Calculated properties

| compound | symmetry | case | functional | result |
|---|---|---|---|---|
| ordered Ta<sub>0.25</sub>Nb<sub>0.75</sub>C | Cmmm, no. 65 | dilute-limit Mn incorporation | r²SCAN | solution energy of Mn 0.79 eV; enthalpy of solution of Mn at saturation 0.91 eV; change in crystal volume on incorporating a single manganese impurity -1.4 Å³ |
| WGd<sub>6</sub>O<sub>12</sub> | R-3, no. 148 | - | r²SCAN+rVV10 | V/N 13.9 Å³ per atom |
| Zr<sub>7</sub>Sr<sub>2</sub>O<sub>16</sub> | R-3, no. 148 | Al in an interstitial position | the study of a defect (r²SCAN, against HSE06's band edges) | defect formation energy for a midgap Fermi level, minimized over the allowed atomic chemical potentials -1.00 eV; interstitial formation energy at mid-gap (elemental reference) -1.49 eV |
| Zr<sub>3</sub>Hf<sub>6</sub>N | Cmc2<sub>1</sub>, no. 36 | (110)-oriented surface | r²SCAN | surface formation energy 1.98 J m-2 |